First-principles data

Task: estimate the r2SCAN-D4//ωB97X-D3(BJ) result for the gas-phase ion-pair formation e⁻ + LaCl3(PMe3) → LaCl3⁻ + PMe3⁺ + e⁻ (remark: not checked against measurements).
Answer: minimum energy thermochemically required for the reaction at 0 K 7.28 eV

Q: What does ωB97M-V//ωB97X-D3(BJ) give for the gas-phase dissociative ionization e⁻ + RhCp(CO)(thf) → RhCp(thf)⁺ + CO + 2 e⁻ (thf: tetrahydrofuran) (remark: not checked against measurements)?
A: The minimum energy thermochemically required for the reaction at 0 K is 7.48 eV.

Task: estimate the PBE0-D3(BJ)//ωB97X-D3(BJ) result for the gas-phase ion-pair formation e⁻ + SbCl2(NEtMe) → SbCl(NEtMe)⁺ + Cl⁻ + e⁻ (remark: not checked against measurements).
Answer: minimum energy thermochemically required for the reaction at 0 K 6.65 eV

Q: What does CCSD(T)//ωB97X-D3(BJ) give for the gas-phase ion-pair formation e⁻ + Te(CF3)2 → Te(CF3)⁻ + CF3⁺ + e⁻ (remark: not checked against measurements)?
A: The minimum energy thermochemically required for the reaction at 0 K is 8.55 eV.

Q: What does PBE0-D3(BJ)//ωB97X-D3(BJ) give for the gas-phase dissociative ionization e⁻ + ScCl3(PMe3) → ScCl3⁺ + PMe3 + 2 e⁻ (remark: not checked against measurements)?
A: The minimum energy thermochemically required for the reaction at 0 K is 12.39 eV.

Task: estimate the CCSD(T)//ωB97X-D3(BJ) result for the gas-phase dissociative ionization e⁻ + GaMe(OSiMe3) → GaMe + OSiMe3⁺ (rearranged) + 2 e⁻ (remark: not checked against measurements).
Answer: minimum energy thermochemically required for the reaction at 0 K 9.18 eV

Task: estimate the CCSD(T)//ωB97X-D3(BJ) result for dissociative ionization of gaseous Pt(C2H4)(CO)2 by electron impact to give Pt(C2H4)(CO) + CO⁺ + 2 e⁻ (remark: not checked against measurements).
Answer: minimum energy thermochemically required for the reaction at 0 K 15.26 eV

Q: What does CCSD(T)//ωB97X-D3(BJ) give for the gas-phase dissociative electron attachment e⁻ + InMe(Me-amd) → In(Me-amd) + CH3⁻ (Me-amd: N,N'-dimethylacetamidinato) (remark: not checked against measurements)?
A: The minimum energy thermochemically required for the reaction at 0 K is 0.82 eV.

Q: What does ωB97M-V//ωB97X-D3(BJ) give for the gas-phase ion-pair formation e⁻ + IrCp(CO)(NCMe) → IrCp(NCMe)⁻ + CO⁺ + e⁻ (NCMe: acetonitrile) (remark: not checked against measurements)?
A: The minimum energy thermochemically required for the reaction at 0 K is 15.17 eV.

Q: What does ωB97M-V//ωB97X-D3(BJ) give for gas-phase DEA to MoCl5(hmds) forming MoCl5 + hmds⁻ (hmds: bis(trimethylsilyl)amido) (remark: not checked against measurements)?
A: The minimum energy thermochemically required for the reaction at 0 K is -1.27 eV.

Task: estimate the CCSD(T)//ωB97X-D3(BJ) result for the gas-phase dissociative ionization e⁻ + SnHEt3 → SnEt3⁺ + H + 2 e⁻ (remark: not checked against measurements).
Answer: minimum energy thermochemically required for the reaction at 0 K 9.39 eV

Task: estimate the ωB97M-V//ωB97X-D3(BJ) result for the gas-phase dissociative electron attachment e⁻ + MnCp(CO)(SMe2) → Mn(CO)(SMe2)⁻ (rearranged) + Cp (remark: not checked against measurements; spin-contaminated).
Answer: minimum energy thermochemically required for the reaction at 0 K 0.52 eV